Ir2Rh2Cu [Cm], at 20 GPa; r2SCAN meta-GGA; cell parameter a: 8.291 Å; b-axis lattice constant: 3.710 Å; unit cell dimension c: 5.864 Å; volumetric mass density: 17.02 g cm⁻³; mean nearest-neighbor separation: 2.604 Å; shortest Cu nearest-neighbour distance: 2.602 Å